zinc-blende GeSi, ε_biax = -0.5% in the (001) plane by WC -> directionally averaged hole effective mass (harmonic mean) 0.148 m₀
cubic BN, at 8 GPa by PBEsol -> unit-cell edge length a 3.583 angstrom, ρ 3.582 g/cc, average distance from each atom to its closest neighbor 1.552 angstrom, shortest B–neighbor distance in the first coordination shell 1.552 angstrom, maximum distance from B to its first-shell neighbors 1.552 angstrom, volume change -1.981 %; vs measured: BN (c-BN, F-43m) at ambient pressure: density 3.487 g/cm³ (298 K); BN (zincblende, F-43m) at ambient pressure: a = 3.615 Å (298 K)